First-principles data

Co in Fm-3m, adsorbed atomic O on the (111) surface, unreconstructed, with the B step (close-packed, with a triangular microfacet), on the vicinal (332) surface with terraces 11.3 Å wide, one O per 7.3 Å of step, with O in the terrace's middle, in an hcp hollow, bonded to 3 Co of the terrace; RPBE on rescaled PBEsol geometries; μ(O): 0.2 μB